With DFT (PBEsol), we obtain for the (111) surface plane of MnCo3 (space group #221) (film thickness 3.9 Å) (remark: doubtful) a work function of 5.31 eV.